{"compound": "GaAlBP3", "space_group": "No. 156", "system": "neutral antisite B on the Ga sublattice, 54-atom cell, from the pure elements", "method": "DFT (LDA)", "ΔE_f [eV]": 0.18}
{"compound": "Ni2AgSn4", "space_group": "No. 166", "method": "DFT-r2SCAN", "volume per atom [Å^3/atom]": 19.8}
{"compound": "fluorite-type PtSn2", "space_group": "Fm-3m", "system": "Mn substituting for Sn, 1 in 16", "method": "PBEsol+DMFT", "largest local d moment surviving at long times in the paramagnet [μ_B]": 3.967, "maximum instantaneous local moment of a d shell [μ_B]": 4.044}
{"compound": "W2SSeTe2", "space_group": "P3m1", "system": "As substituting for S, 1 in 4", "method": "rev-vdW-DF2", "substitutional energy [eV]": 1.58}
{"compound": "Au2Cu2SnSb", "space_group": "No. 107", "system": "(100) slab, 4.2 Å film", "method": "PET-MAD-S 1.6 (machine-learned potential)", "surface energy [J/m²]": 0.71}
{"compound": "YPd2Sn2", "space_group": "P4/nmm", "system": "(100) surface, 8.8 Å film", "method": "SG4", "surface energy [J/m²]": 1.05}
{"compound": "Hf5Ru6Sn", "space_group": "Immm", "system": "(001) surface, 13.6 Å film", "method": "DFT-PBEsol", "surface energy [J/m²]": 2.74}
{"compound": "CsScS2", "space_group": "No. 160", "system": "neutral S vacancy (site 2 of 2), 28-atom cell, from the pure elements", "method": "AM05", "remark": "doubtful: it includes the strain energy of another functional's geometry", "ΔE_f [eV]": 3.95}
{"compound": "LaH2I", "space_group": "No. 166", "system": "two-dimensional structure, 1 layer", "method": "HSEsol", "effective mass of electrons [m_e]": 1.03}
{"compound": "Rh6Al2B", "space_group": "No. 225", "method": "DFT-PBEsol", "VRH Poisson's ratio": 0.315, "aggregate compressional wave velocity V_P [km s⁻¹]": 6.248, "isotropic aggregate V_S [km s⁻¹]": 3.249, "θ_D from elastic constants [K]": 459.8}
{"compound": "Rh5AgIn4", "space_group": "P4/mmm", "method": "DFT-r2SCAN", "calculated bandgap energy [eV]": 0.00}
{"compound": "ordered AgGaS0.5Te1.5", "space_group": "No. 5", "system": "neutral Ag vacancy, 32-atom cell", "method": "DFT-r2SCAN", "calculated max. energy gap near E_F [eV]": 1.081, "calculated energy separation between the highest filled and lowest empty states [eV]": 0.000}